First-principles data

At the r2SCAN+rVV10 level, a shorted capacitor of polar (Pca21) Hf0.5Zr0.5O2 (001) on Ti-ended TiN(111) and under Pd(111) (8 cation planes thick, ordered alloy, rock-salt TiN and fcc Pd strained to fit the film, abrupt single-domain model, polarization counted from cubic fluorite, polarized away from the top interface, at the interface that the polarization points toward) (remark: not checked against measurements; the top electrode is strained by up to 5.4%; the film became distorted at an interface; the film reconstructed here) shows an areal number density of film O to electrode Ti contacts of 22.7 per nm², a minimum distance between O in the film and Ti in the electrode of 2.08 Å, a mean interfacial bond length between film O and electrode Ti of 2.18 Å, an areal number density of film Hf to electrode Ti contacts of 11.4 per nm², a minimum distance between Hf in the film and Ti in the electrode of 2.87 Å and a mean interfacial bond length between film Hf and electrode Ti of 3.21 Å.